First-principles data

## triclinic FrCs<sub>3</sub>H<sub>4</sub>O<sub>4</sub> (P1, #1), P1 chemical order, 45% hetero-pairs
DFT (PBEsol) results
relative energy taking the P1 atomic ordering with 50% unlike-species pairs as zero: -0.041 meV/atom

## rhombohedral Cu<sub>3</sub>AgAl<sub>3</sub> (R3, #146)
vdW-DF2 results
remark: doubtful: it includes the strain energy of another functional's geometry
relative energy taking the P1 atomic ordering with 50% unlike-species pairs as zero: 9.759 meV/atom